Simulation summary

Ba2SrSeO6 [Fm-3m], (110) surface, 11.8 Å film by PET-OMat-S+D3(BJ) (machine-learned potential) → surface energy 1.29 J/m²